DFT results

Task: estimate the HISS result for an O vacancy with added NH near the interface of amorphous HfO2 on amorphous In2O3 (1.0 Å into the amorphous HfO2 from interface 1) (remark: one site in one model; shallow levels aren't counted; the passivant doesn't stay bonded at the defect; its depth differs with its charge).
Answer: stable defect charge at E_F − E_V = 0, with E_V that of a-In2O3 4 e and q(E_F = E_CBM), a-In2O3 0.00 e